{"compound": "Rh", "space_group": "Fm-3m", "experimental value": "band gap = 0 eV (a metal, no gap)", "method": "revTPSS", "calculated energy band gap [eV]": 0.00}